Simulation summary

amorphous ZrO$_2$ sandwiched between TiN(001) electrodes with 5.2 additional O atoms/nm², O vacancy (3.9 Å into the amorphous ZrO2 from the electrode's outer plane; nearest its centre are O at 0.6 Å, Zr at 1.9 Å and Zr at 2.1 Å) in a stack by PBEsol on r2SCAN geometries (remark: atoms' shifts narrowly missed their lab check; one small model of the interface; includes a wider rearrangement of the stack; atoms move off their sites; the defect has rebonded away from its first site) → defect-induced O 1s core-level binding energy shift (initial-state approximation, mean of 2 atoms at 2.7 Å from the defect centre) 0.11 eV, initial-state shift in the 1s binding energy of one oxygen atom caused by the defect centered 3.0 Å away 0.16 eV, initial-state shift in the 1s binding energy of one oxygen atom caused by the defect centered 3.1 Å away 0.20 eV, initial-state shift in the 1s binding energy of one oxygen atom caused by the defect centered 3.2 Å away 0.07 eV, initial-state contribution to the defect-induced O 1s binding-energy shift ΔE$_B$ of an individual atom 3.4 Å from the defect center (algebraically lower of 2 distinct shifts at that distance) 0.07 eV, initial-state contribution to the defect-induced O 1s binding-energy shift ΔE$_B$ of an individual atom 3.4 Å from the defect center (algebraically higher of 2 distinct shifts at that distance) 0.18 eV
Si$_2$N$_2$O/Si(001) stack, N vacancy (charge 0; spin moment 1 μB; 2.7 Å into the amorphous Si2N2O from the interface; nearest its centre are O at 0.7 Å, Si at 1.9 Å and Si at 2.1 Å) in a stack by PBEsol on HSE06 geometries (remark: atoms' shifts narrowly missed their lab check; one small model of the interface; atoms move off their sites) → initial-state shift in the 1s binding energy of one oxygen atom caused by the defect centered 0.7 Å away 0.28 eV, initial-state shift in the 2p binding energy of one silicon atom caused by the defect centered 1.9 Å away 0.14 eV, initial-state shift in the 2p binding energy of one silicon atom caused by the defect centered 2.1 Å away 0.06 eV, initial-state shift in the 2p binding energy of one silicon atom caused by the defect centered 2.3 Å away -0.54 eV, initial-state contribution to the defect-induced N 1s binding-energy shift ΔE$_B$ of an individual atom 2.7 Å from the defect center (algebraically lower of 2 distinct shifts at that distance) 0.12 eV, initial-state contribution to the defect-induced N 1s binding-energy shift ΔE$_B$ of an individual atom 2.7 Å from the defect center (algebraically higher of 2 distinct shifts at that distance) 0.38 eV
o-phase Hf$_{0.5}$Zr$_{0.5}$O$_2$(100) on an amorphous SiO$_2$ layer, O vacancy with added F (charge -1; 0.7 Å into the orthorhombic Hf0.5Zr0.5O2 from the interface; nearest its centre are F at 0.0 Å, Hf at 2.1 Å and Zr at 2.2 Å) in a stack by PBEsol on HSE06 geometries (remark: atoms' shifts narrowly missed their lab check; one small model of the interface; the alloy is an ordered stand-in) → initial-state shift in the 1s binding energy of one oxygen atom caused by the defect centered 2.8 Å away 0.13 eV, initial-state shift in the 1s binding energy of one oxygen atom caused by the defect centered 2.9 Å away -0.19 eV, initial-state shift in the 2p binding energy of one silicon atom caused by the defect centered 2.9 Å away -0.17 eV, defect-induced O 1s core-level binding energy shift (initial-state approximation, mean of 2 atoms at 3.0 Å from the defect centre, lower-valued of 2 groups there) -0.23 eV, initial-state contribution to the defect-induced O 1s binding-energy shift ΔE$_B$ of an individual atom 3.0 Å from the defect center (algebraically higher of 2 distinct shifts at that distance) -0.16 eV, initial-state shift in the 2p binding energy of one silicon atom caused by the defect centered 3.0 Å away -0.17 eV
HfO$_2$/SiO$_2$/Si$_{0.75}$Ge$_{0.25}$(001) (channel strained to Si), interstitial H (charge +1; 2.8 Å into the amorphous SiO2 from the SiO2/HfO2 interface nearest the channel's lower face; nearest its centre are H at 0.0 Å, O at 1.0 Å and O at 1.8 Å) in a stack by PBEsol on HSE06 geometries (remark: atoms' shifts narrowly missed their lab check; one small model of the interface; the alloy is an ordered stand-in) → initial-state shift in the 1s binding energy of one oxygen atom caused by the defect centered 1.0 Å away 2.23 eV, initial-state shift in the 1s binding energy of one oxygen atom caused by the defect centered 1.8 Å away 0.82 eV, initial-state shift in the 2p binding energy of one silicon atom caused by the defect centered 2.3 Å away 0.89 eV, initial-state shift in the 1s binding energy of one oxygen atom caused by the defect centered 2.5 Å away 0.56 eV, initial-state shift in the 2p binding energy of one silicon atom caused by the defect centered 2.7 Å away 0.34 eV, initial-state shift in the 1s binding energy of one oxygen atom caused by the defect centered 2.7 Å away 0.39 eV
m-HfO$_2$(010) between Pt(111) electrodes, F on O's site (2.4 Å into the monoclinic HfO2(010) from the electrode's outer plane; nearest its centre are F at 0.0 Å, Hf at 2.1 Å and Hf at 2.3 Å) in a stack by PBEsol on r2SCAN geometries (remark: atoms' shifts narrowly missed their lab check; one small model of the interface) → initial-state shift in the 1s binding energy of one oxygen atom caused by the defect centered 2.9 Å away 0.09 eV, initial-state shift in the 1s binding energy of one oxygen atom caused by the defect centered 3.2 Å away 0.05 eV, defect-induced Pt 4f core-level binding energy shift (initial-state approximation, mean of 2 atoms at 3.2 Å from the defect centre) 0.00 eV, initial-state shift in the 1s binding energy of one oxygen atom caused by the defect centered 3.3 Å away 0.08 eV, initial-state shift in the 4f binding energy of one hafnium atom caused by the defect centered 3.3 Å away 0.05 eV, initial-state shift in the 4f binding energy of one hafnium atom caused by the defect centered 3.5 Å away 0.08 eV
Al$_2$O$_3$/GaN(0001) stack, N vacancy with added F (charge +2; 1.3 Å into the GaN from the interface at the Ga face (0001) of GaN; nearest its centre are F at 0.0 Å, Ga at 2.1 Å and Ga at 2.2 Å) in a stack by PBEsol on HSE06 geometries (remark: atoms' shifts narrowly missed their lab check; one small model of the interface; the glass has partly ordered) → initial-state shift in the 1s binding energy of one oxygen atom caused by the defect centered 3.1 Å away 0.94 eV, defect-induced N 1s core-level binding energy shift (initial-state approximation, mean of 2 atoms at 3.1 Å from the defect centre) 0.90 eV, defect-induced N 1s core-level binding energy shift (initial-state approximation, mean of 3 atoms at 3.2 Å from the defect centre, lower-valued of 2 groups there) 0.87 eV, initial-state contribution to the defect-induced N 1s binding-energy shift ΔE$_B$ of an individual atom 3.2 Å from the defect center (algebraically higher of 2 distinct shifts at that distance) 0.91 eV, initial-state shift in the 1s binding energy of one nitrogen atom caused by the defect centered 3.3 Å away 0.89 eV, defect-induced N 1s core-level binding energy shift (initial-state approximation, mean of 2 atoms at 3.4 Å from the defect centre) 0.87 eV
single-layer WSe$_2$ with an amorphous HfO$_2$ overlayer, O vacancy with added H (charge +1; 1.9 Å into the amorphous HfO2 from the interface; nearest its centre are H at 0.0 Å, Hf at 2.2 Å and Hf at 2.2 Å) in a stack by PBEsol on HSE06+D3(BJ) geometries (remark: atoms' shifts narrowly missed their lab check; one small model of the interface) → initial-state shift in the 1s binding energy of one oxygen atom caused by the defect centered 2.9 Å away 0.24 eV, initial-state shift in the 1s binding energy of one oxygen atom caused by the defect centered 3.3 Å away 0.16 eV, initial-state shift in the 4f binding energy of one hafnium atom caused by the defect centered 3.4 Å away 0.11 eV, initial-state shift in the 1s binding energy of one oxygen atom caused by the defect centered 3.5 Å away 0.30 eV, initial-state shift in the 3d binding energy of one selenium atom caused by the defect centered 3.6 Å away 0.12 eV, initial-state contribution to the defect-induced O 1s binding-energy shift ΔE$_B$ of an individual atom 3.9 Å from the defect center (algebraically lower of 2 distinct shifts at that distance) 0.22 eV
polar-oriented GaN with SiO$_2$ overlayers, O vacancy with added F (charge 0; spin moment 1 μB; 1.0 Å into the amorphous SiO2 from the interface at the Ga face (0001) of GaN; nearest its centre are F at 0.0 Å, Si at 1.7 Å and Ga at 2.1 Å) in a stack by PBEsol on HSE06 geometries (remark: atoms' shifts narrowly missed their lab check; one small model of the interface) → initial-state shift in the 1s binding energy of one oxygen atom caused by the defect centered 3.6 Å away 0.17 eV, initial-state shift in the 1s binding energy of one oxygen atom caused by the defect centered 3.7 Å away 0.09 eV, initial-state shift in the 1s binding energy of one nitrogen atom caused by the defect centered 3.7 Å away -0.21 eV
HfO$_2$ (monoclinic, (001) orientation) on SiO$_2$ (amorphous), O vacancy (charge +2; 1.9 Å into the amorphous SiO2 from the interface; nearest its centre are O at 2.3 Å, O at 2.6 Å and Si at 2.6 Å) in a stack by PBEsol on HSE06 geometries (remark: atoms' shifts narrowly missed their lab check; one small model of the interface; includes a wider rearrangement of the stack) → initial-state shift in the 1s binding energy of one oxygen atom caused by the defect centered 2.8 Å away 1.02 eV, initial-state shift in the 1s binding energy of one oxygen atom caused by the defect centered 3.0 Å away 0.64 eV, initial-state shift in the 1s binding energy of one oxygen atom caused by the defect centered 3.2 Å away 0.67 eV, initial-state shift in the 4f binding energy of one hafnium atom caused by the defect centered 3.6 Å away 0.70 eV, initial-state shift in the 1s binding energy of one oxygen atom caused by the defect centered 3.7 Å away 0.53 eV, initial-state shift in the 2p binding energy of one silicon atom caused by the defect centered 3.8 Å away 0.42 eV
N-incorporated SiO$_2$ on Si(001), Si dangling bond (backed by three Si) with added Cl (charge 0; 0.4 Å into the Si from the interface; nearest its centre are Cl at 1.0 Å, Si at 1.0 Å and Si at 2.8 Å) in a stack by PBEsol on HSE06 geometries (remark: atoms' shifts narrowly missed their lab check; one small model of the interface) → initial-state contribution to the defect-induced O 1s binding-energy shift ΔE$_B$ of an individual atom 3.5 Å from the defect center (algebraically higher of 2 distinct shifts at that distance) -0.06 eV, initial-state shift in the 1s binding energy of one nitrogen atom caused by the defect centered 3.5 Å away 0.02 eV, initial-state shift in the 2p binding energy of one silicon atom caused by the defect centered 3.7 Å away -0.01 eV, initial-state shift in the 2p binding energy of one silicon atom caused by the defect centered 3.9 Å away -0.04 eV, initial-state shift in the 1s binding energy of one oxygen atom caused by the defect centered 4.0 Å away -0.05 eV, initial-state shift in the 1s binding energy of one oxygen atom caused by the defect centered 4.1 Å away -0.02 eV